Computed values

## Hf3ZrIn2C2 (P-3m1), P-3m1 order with 17% unlike pairs
PET-OMat-S (machine-learned potential) results
volume: 18.0 Å³ per atom

## Ca3FeNb2O9 (P-3m1)
PBEsol+DMFT results
largest lasting moment of a d shell in the paramagnet: 3.761 μB
largest instantaneous moment of a d shell: 3.803 μB

## Sn2GeN (P63/mmc)
MACE-MPA-0 (machine-learned potential) results
elastic constant C44: 18.17 GPa
Poisson's ratio (Hill average): 0.423
longitudinal speed of sound in a polycrystal: 3.219 km/s
transverse speed of sound in a polycrystal: 1.174 km/s
elastic Debye temperature: 147.8 K

## Co3Si (Fm-3m)
DFT-r2SCAN results
density of states within about 0.2 eV of the Fermi level: 0.691 states/eV per atom
mean Fermi velocity: 3.650 10⁵ m/s
spin polarisation near the Fermi level: -52.29 %
largest spin moment on one atom: 1.777 μB